Simulation summary

[PBE] rock-salt VC, pressure: 12 GPa (remark: without LO-TO splitting): maximum zone-center phonon frequency (no LO-TO splitting) = 581 cm-1
[PBE+D3(BJ)] Mo2SSe2Te [P3m1] (remark: without LO-TO splitting): maximum zone-center phonon frequency (no LO-TO splitting) = 424 cm-1